Ba<sub>9</sub>In<sub>3</sub>O<sub>2</sub> [P-3m1]
functional: DFT-r2SCAN
average Bader charge of Ba: 1.05 e
average Bader charge of In: -2.05 e
average Bader charge of O: -1.48 e

La<sub>3</sub>Ru<sub>2</sub>In<sub>3</sub> [C2/m]
functional: DFT-r2SCAN
L* value: 78
a* value: -3
CIELAB yellow-blue coordinate b*: 6
chroma in the CIE L*a*b* colour space: 7